Calculated properties

r2SCAN+rVV10 with HSE06 band edges gives the PbS(100) [Fm-3m]/NdSF(001) [P4/nmm] interface (remark: 4f levels left out) a valence offset (film less substrate) of 2.13 eV and a conduction offset (film less substrate) of 0.523 eV.
r2SCAN+rVV10 with HSE06 band edges gives the InGaO<sub>3</sub>(0001) [P6<sub>3</sub>/mmc]/CrBr<sub>3</sub>(0001) [R-3] interface a valence offset (film less substrate) of -2.62 eV and a conduction offset (film less substrate) of -2.32 eV.
r2SCAN+rVV10 with HSE06 band edges gives the NaCl(100) [Fm-3m]/Cs<sub>2</sub>Se<sub>3</sub>(010) [Cmc2<sub>1</sub>] interface a valence offset (film less substrate) of -3.10 eV and a conduction offset (film less substrate) of 1.94 eV.
r2SCAN+rVV10 with HSE06 band edges gives Pb(111) on ZrO2(101) (tetragonal zirconia structure) an electron barrier of 1.30 eV.
r2SCAN+rVV10 with HSE06 band edges predicts that R-3m KNdS2(10-14) on P4mm BaTiO3(210) (remark: 4f levels left out) has a valence offset (film less substrate) of 0.873 eV and a conduction offset (film less substrate) of 0.661 eV.
r2SCAN+rVV10 predicts that FeCo(110) [Pm-3m] on PtSb(10-10) [P6<sub>3</sub>/mmc] has a work of separation of 2.51 J/m², a shortest distance across of 2.46 Å and a contact potential of 0.359 eV.
r2SCAN+rVV10 with HSE06 band edges gives R-3 BiI3(0001) on R-3m Sb2Te3(0001) a valence offset (film less substrate) of -1.89 eV and a conduction offset (film less substrate) of -0.104 eV.
r2SCAN+rVV10 with HSE06 band edges predicts that the Ta<sub>2</sub>Si(112) [I4/mcm]/ZrO<sub>2</sub>(100) [P4<sub>2</sub>/nmc] contact, lattice match 2 (remark: this method failed a lab check: a barrier's change between two metals on one substrate) has an electron barrier of 1.51 eV and a hole barrier of 4.18 eV.
In experiments on Ba2SiO4 (Pnma), the formation enthalpy is -2284.9 kJ/mol (298 K). r2SCAN meta-GGA predicts that orthorhombic Ba<sub>2</sub>SiO<sub>4</sub> has a formation energy of -3.26 eV per atom.
HSE06+SOC predicts that Si0.65625Ge0.28125Sn0.0625/Si on Si(001) has an electron barrier from the first layer into the second of -0.0757 eV, a hole barrier from the first layer into the second of 0.508 eV, a calculated first layer's gap of 0.691 eV and a calculated second layer's gap of 1.12 eV.
r2SCAN+rVV10 predicts that VRh<sub>3</sub>(100) [Pm-3m] on SrV<sub>2</sub>O<sub>6</sub>(001) [Pnma] has a shortest distance across of 1.73 Å and an interface dipole of 0.434 eV.
r2SCAN+rVV10 with HSE06 band edges gives P42/mnm SnO2(100) on Fd-3m Si(110), fit 2 a valence offset (film less substrate) of -2.96 eV and a conduction offset (film less substrate) of -1.22 eV.
r2SCAN+rVV10 predicts that MoN(10-10) [P6<sub>3</sub>mc] on PrSF(001) [P4/nmm] (remark: this method failed a lab check: work of separation) has a work of separation of 1.21 J/m².
a dielectric-dependent hybrid+SOC gives β-Al0.25Ga1.75O3/β-AlIn0.5Ga0.5O3 on β-Al1.25In0.5Ga0.25O3(010) (remark: this method failed a lab check: barrier for holes) a hole barrier from the first layer into the second of 0.122 eV.
r2SCAN+rVV10 predicts that Nb<sub>3</sub>Sn(110) [Pm-3n] on TiN(100) [Fm-3m] has a work of separation of 3.02 J/m², a shortest distance across of 2.04 Å and a contact potential of 0.862 eV.
r2SCAN with HSE06 band edges gives NiSi2 on BP(110) (remark: this method failed a lab check: a barrier's change between two contacts on one III–V crystal; this method failed a lab check: a barrier's change between two nitrides or other such compounds on Si or Ge) an electron barrier of 1.07 eV and a hole barrier of 0.874 eV.
r2SCAN+rVV10 predicts that Cr<sub>3</sub>C<sub>2</sub>(001) [Pnma] on CuI(110) [F-43m] has a shortest distance across of 2.03 Å and an interface dipole of 0.918 eV.
r2SCAN with HSE06 band edges predicts that Cd on ZnTe(110) (remark: this method failed a lab check: a barrier's change between two contacts on one III–V crystal; this method failed a lab check: a barrier's change between two nitrides or other such compounds on Si or Ge) has an electron barrier of 1.27 eV and a hole barrier of 0.686 eV.
r2SCAN+rVV10 with HSE06 band edges predicts that the TiO<sub>2</sub>(101) [P4<sub>2</sub>/mnm]/MoS<sub>2</sub>(0001) [P6<sub>3</sub>/mmc] interface has a valence offset (film less substrate) of -1.48 eV and a conduction offset (film less substrate) of 0.453 eV.
r2SCAN+rVV10 predicts that V<sub>8</sub>N(100) [P4<sub>2</sub>/mnm] on Cu(111) [Fm-3m], lattice match 2 has a work of separation of 4.16 J/m², a shortest distance across of 2.36 Å and a contact potential of -0.117 eV.
r2SCAN+rVV10 with HSE06 band edges gives the B<sub>6</sub>P(0001) [R-3m]/MoTe<sub>2</sub>(0001) [P6<sub>3</sub>/mmc] interface a valence offset (film less substrate) of -1.79 eV and a conduction offset (film less substrate) of 0.200 eV.
r2SCAN+rVV10 with HSE06 band edges predicts that I41/amd Sn(100) on R-3m CuAlO2(11-20) (remark: this method failed a lab check: a barrier's change between two metals on one substrate) has an electron barrier of 1.88 eV and a hole barrier of 1.62 eV.
r2SCAN+rVV10 with HSE06 band edges predicts that the HfSiO<sub>4</sub>(100) [I4<sub>1</sub>/amd]/Gd<sub>3</sub>BiO<sub>3</sub>(001) [C2/m] interface (remark: 4f levels left out) has a valence offset (film less substrate) of -6.17 eV and a conduction offset (film less substrate) of 0.501 eV.
r2SCAN+rVV10 gives Co<sub>2</sub>MnSi(110) [Fm-3m] on Pt(110) [Fm-3m], lattice match 2 a work of separation of 4.47 J/m², a shortest distance across of 2.37 Å and a contact potential of -0.660 eV.
r2SCAN+rVV10 predicts that YSb(100) [Fm-3m] on Cu(100) [Fm-3m], lattice match 4 has a work of separation of 1.84 J/m², a shortest distance across of 2.57 Å and a contact potential of -0.529 eV.
r2SCAN+rVV10 gives AlPO<sub>4</sub>(0001) [P3<sub>1</sub>21] on ZnPtF<sub>6</sub>(01-12) [R-3], lattice match 2 a work of separation of 0.677 J/m², a shortest distance across of 1.74 Å and an interface dipole of 0.377 eV.
r2SCAN+rVV10 with HSE06 band edges gives the Nb(100) [Im-3m]/ZnSiN<sub>2</sub>(010) [Pna2<sub>1</sub>] contact (remark: this method failed a lab check: a barrier's change between two metals on one substrate) an electron barrier of 2.10 eV and a hole barrier of 2.78 eV.
r2SCAN+rVV10 with HSE06 band edges gives the NdOCl(001) [P4/nmm]/Si(100) [Fd-3m] interface (remark: 4f levels left out) a valence offset (film less substrate) of -1.89 eV and a conduction offset (film less substrate) of 2.93 eV.
r2SCAN+rVV10 with HSE06 band edges gives the GdInO<sub>3</sub>(10-10) [P6<sub>3</sub>cm]/ZnSe<sub>2</sub>(100) [Pa-3] interface (remark: 4f levels left out) a valence offset (film less substrate) of -1.80 eV and a conduction offset (film less substrate) of 0.0864 eV.
r2SCAN meta-GGA gives WSi [P4/nmm] a magnetic moment of 0.00 μB per atom.
r2SCAN+rVV10 gives Pt(100) [Fm-3m] on Rb<sub>2</sub>Se<sub>3</sub>(010) [Cmc2<sub>1</sub>] (remark: this method failed a lab check: work of separation) a work of separation of 1.72 J/m².
r2SCAN+rVV10 gives P63/mmc BN(0001) on R-3 ZnTiO3(0001) a work of separation of 0.542 J/m², a shortest distance across of 2.47 Å and an interface dipole of -1.13 eV.